Calculated properties

clean monoclinic HfO2(001) surface, surface O atom (bonded to Hf, and to O of the adsorbate; 0.3 Å above the adsorbate-free surface's top heavy atom) beside intact adsorbed O3, at a coverage of 0.95/nm² by HSE06 ΔSCF on r2SCAN+rVV10 geometries (remark: its lab check passed, but had no case like this; the surface is metastable, as it has a lower form; at best metastable, as a reacted form is lower; a bond of the surface opens; less sure, as electrons probably drifted into a level that the hole pulls down) => O 1s core ionization energy (relative to the vacuum level of the surface with no adsorbate, calibrated using one experimental peak) 537.43 eV, XPS chemical shift of O 1s from the substrate component 1.38 eV